Ba3 O4 Zn1 (space group R-3c, No. 167)
functional: MACE-MPA-0 (machine-learned potential)
G_Hill: 31.76 GPa
aggregate Young's modulus Y (VRH): 82.45 GPa
C11: 128.6 GPa
C12: 54.62 GPa
C13: 44.13 GPa
C33: 85.56 GPa

In2 Mo1 O6 (space group I-42m, No. 121)
functional: PBEsol
G_Hill: 46.62 GPa
aggregate Young's modulus Y (VRH): 126.4 GPa
C11: 180.3 GPa
C12: 138.9 GPa
C13: 109.9 GPa

Mg4Pt2PdIn (space group R-3m), on the lattice of Mg4Pt2PdAg
functional: PET-OMat-S (machine-learned potential)
G_Hill: 31.83 GPa
aggregate Young's modulus Y (VRH): 87.09 GPa
C11: 179.5 GPa
C12: 88.15 GPa
C13: 63.23 GPa
C33: 201.9 GPa

CaLi2Al (space group P63/mmc)
functional: PET-OMAD-S (machine-learned potential)
G_Hill: 14.35 GPa
aggregate Young's modulus Y (VRH): 35.91 GPa
C11: 55.94 GPa
C12: 19.13 GPa
C13: 13.52 GPa
C33: 27.55 GPa